Computed values

According to LAK, ordered W$_{0.5}$Mo$_{0.5}$Ni (space group No. 25) (+1.6% (100) biaxial strain) has a volume of 13.8 Å³ per atom.

According to SevenNet-0 (machine-learned potential), Co$_9$NbTa$_2$ (space group No. 164) (under 5 GPa pressure) has a volume of 11.8 Å³ per atom.